First-principles data

K₃CsSb₂O₅ in Cm, monoclinic by r2SCAN shifted to the HSE06 gap -> refractive index at 589 nm in a direction 15° from the a axis 1.78, index of refraction along b at a wavelength of 589 nm 1.86, refractive index at 589 nm at 24° to the c axis 1.86
CmPN₂ in C2/c, monoclinic by DFT-r2SCAN -> electron DOS effective mass 1.1 m₀, NC (300 K) 3e+19 per cm³, energy offset of the next same-spin conduction band 0.44 eV, hole eff. mass 1.5 m₀, hole density-of-states effective mass 5.1 m₀, effective valence band density of states (300 K) 2.9e+20 per cm³